r2SCAN meta-GGA gives (100) cleavage through a layer of substitutional Hf on Ti sites in cubic TiN (No. 225) (areal density of Hf 2.79 per nm² (1 every 4 planar primitive cells), neutral cell, cut across a 2.12 Å interlayer gap, mixed Ti/N termination on each face) a traction (at a rigid opening of 2.2 Å) of 2.36 GPa.
RPBE + transition-state theory with a kT/h prefactor gives a regular Zn-O bond near the interface of amorphous Al₂O₃ on ZnO(112̄0) (0.1 Å into the ZnO from interface 1, total charge 0, reaction: Zn-O + H2 → Zn-H + H-O) (remark: one path at one site in one model; not checked against measurements) a log10 of the zero-point-corrected reverse rate per second (at 125 °C) of 7.5 and a log10 of the zero-point-corrected reverse rate per second (at 400 °C) of 9.9.
RPBE predicts that a single Mn adatom at a B step (with a triangular microfacet) of Rh(111) (remark: the same calculation in r2SCAN+rVV10 missed its lab check on barriers) has a hopping barrier on the upper terrace of 0.116 eV, a hopping barrier along the step's foot of 0.317 eV, a barrier for descending the step by a hop, from its upper edge of 0.551 eV, a Ehrlich-Schwoebel barrier by a hop (descent saddle less terrace saddle) of 0.493 eV, a barrier for descending the step by exchange, from its upper edge of 0.501 eV and a Ehrlich-Schwoebel barrier by exchange (descent saddle less terrace saddle) of 0.443 eV.
r2SCAN meta-GGA gives diamond (Fd-3m) with As_C defects at a concentration of 5.5×10²¹ cm⁻³ (site fraction 3.12%) (neutral dopants in a periodic supercell, undoped r2SCAN lattice parameters, without SOC) (remark: not checked against measurements) a shift of the valence band edge on doping (aligned at the host's cores) of -0.005 eV, a spectral weight kept by the valence band edge of 95 %, a share of the valence band edge on As of 4.8 %, a shift of the conduction band edge on doping (aligned at the host's cores) of -0.358 eV, a spectral weight kept by the conduction band edge of 96 % and a share of the conduction band edge on As of 14 %.